First-principles data

compound, space group, case, method, remark, result
a single Ni adatom on Ti(0001) under 1.5% of biaxial compression, -, -, GGA-PBEsol, the program warned about an electronic state, distance to the nearest Ti atom (at its lowest site) 2.35 Å; height above the clean surface's outermost atom (at its lowest site) 1.60 Å; magnitude of its Hirshfeld spin moment (at its lowest site) 0.01 μB
"indium zinc oxide (amorphous, 2 In per 1 Zn)", -, "O atom (bonded to 4 In at 2.14 to 2.26 Å), quenched sample no. 8, free of defects", HSE06 on r2SCAN geometries, such values missed their lab check; a learned potential made the glass, quadrupole coupling C_Q of ¹⁷O 1.72 MHz
"gallium zinc oxide (amorphous, 1 Ga per 1 Zn)", -, "Zn atom (bonded to 4 O; 3.37 Å from the defect) at an O vacancy (charge +2; the missing O was bonded to 2 Ga and 2 Zn; nearest metals Ga at 1.8 Å, Ga at 2.0 Å, Zn at 2.1 Å, Zn at 2.6 Å and Zn at 3.4 Å)", r²SCAN, "not checked against measurements; a learned potential made the glass; without the cell's charged background, about 0.2 eV higher per unit of positive charge; with the core hole its sign may differ", initial-state Zn 1s binding-energy shift (relative to its element's mean in the defect-free film) 0.21 eV; initial-state Zn 1s binding-energy shift (relative to the same atom without the defect) 0.12 eV
baddeleyite (ZrO2), -, "Ir dopant on a Zr site, charge -2, spin 1/2, about C1 symmetry, nucleus: Ir with 4 O at 1.93 to 2.07 Å and 1 Zr at 2.83 Å, part of the defect and with the most spin", HSE, "transition-metal guests' couplings missed their lab check; this charge is never the stable one; much of the isotropic part may be the PAW potential's error; the PAW potential made test molecules' isotropic parts too large; the orbital term is left out, and may be large; the isotropic part lacks core polarization; in a test radical the isotropic part was over 25% off the all-electron value", isotropic ¹⁹³Ir hyperfine coupling a -40.2 MHz
a-InGaZnO (In:Ga:Zn = 1:3:6), -, "Ga atom (bonded to 4 O; 2.89 Å from the defect) at interstitial H (charge -1; as H on metal; nearest metals Zn at 1.6 Å, Zn at 1.7 Å, Zn at 2.8 Å, Zn at 2.8 Å and Ga at 2.9 Å)", r²SCAN, "not checked against measurements; a learned potential made the glass; usually not the lowest form at this charge; includes a lasting rearrangement of the glass; without the cell's charged background, about 0.2 eV higher per unit of positive charge; with the core hole its sign may differ", initial-state Ga 1s binding-energy shift (relative to its element's mean in the defect-free film) -0.25 eV; initial-state Ga 1s binding-energy shift (relative to the same atom without the defect) -0.05 eV
the aqueous equilibrium [Sr(C4H5O6)(H2O)7]⁺ ⇌ [Sr(C4H4O6)(H2O)6] + H2O + H⁺, -, "ligand, in any protonation state: L-tartrate", r2SCAN-D4/SMD//B3LYP-D4 with 12 explicit outer waters, the same calculation in ωB97M-V/SMD missed its lab check; the method's mean absolute error on like measurements is 2.6 log units, pKa at 25 °C 3.0
orthorhombic Sb2Se3, Pnma, interstitial Ti, r2SCAN+rVV10, -, "distance from the Ti atom to its nearest neighbour, Se (charge +4) 2.39 Å; distance from the Ti atom to its nearest neighbour, Se (charge +3) 2.45 Å; distance from the Ti atom to its nearest neighbour, Se (charge +2) 2.53 Å; distance from the Ti atom to its nearest neighbour, Se (charge 0) 2.33 Å; distance from the Ti atom to its nearest neighbour, Se (charge -1) 2.38 Å; distance from the Ti atom to its nearest neighbour, Se (charge -2) 2.38 Å"
perovskite BaZrO3 with 1 Zr replaced by Nb and 1 O by N in a supercell of 8 formula units, -, "most stable configuration found, fully relaxed, P4 symmetry, pseudocubic a ≤ b ≤ c", DFT-LDA, the same calculation in PBEsol on the r2SCAN+rVV10 structure missed its lab check, optical permittivity along a 5.09; optical permittivity along b 5.09; optical permittivity along c 5.28
HfO2, "Pca2_1, no. 29", "Ta–Zr complex (Ta(Hf)–Zr(Hf)), charge 0, spin 1/2, about C1 symmetry, nucleus: Hf with 7 O at 2.04 to 2.24 Å, 3.5 Å from the atom with the most spin", r2SCAN on HSE06 geometries, the electron may be partly the host's own, net spin on the atom (in its Voronoi cell) 0.004 electrons
Mg_B-doped cubic BN (F-43m) at 6.25% B-site occupancy (5.3×10^21 cm^-3), -, "neutral dopants arranged periodically, fixed undoped r2SCAN cell, without spin-orbit interaction", LAK on r2SCAN geometries, the same calculation in HSE06 missed its lab check, optical effective mass (undoped host with as many holes in rigid bands) 0.752 m_e; unscreened plasma energy (undoped host with as many holes in rigid bands) 3.12 eV
"Ge(111), with one H on each top Ge atom", -, "etch step (*Ge)3GeBr + HBr(g) → (*Ge)2GeBr2 + *GeH (HBr breaking the Ge-Ge back bond), 1.25 nm² cell", r2SCAN+rVV10, -, "change in the cell's outward dipole (at the transition state, from the surface before the step) -0.40 e Å; Hirshfeld charge of the reacting Br atom (at the transition state) -0.27 e; Hirshfeld charge of the reacting H atom (at the transition state) -0.05 e; change in the cell's outward dipole (with the products adsorbed, from the surface before the step) -0.13 e Å"
amorphous In-Zn oxide (In:Zn = 1:3), -, "O atom (bonded to 4 Zn; 2.73 Å from the defect) at an O vacancy with one H 3.0 Å away (charge -1; as H on metal; the missing O was bonded to 1 In and 3 Zn; the metals nearest to the vacant site are Zn at 1.4 Å, Zn at 1.5 Å, In at 2.1 Å, Zn at 2.5 Å and Zn at 3.2 Å)", LAK on r2SCAN geometries, "such values missed their lab check; a learned potential made the glass; it may ionize in a larger cell; metals trap two of the electrons, and in HSE06 such forms are almost never as stable as charge +1", quadrupole coupling C_Q of ¹⁷O 2.81 MHz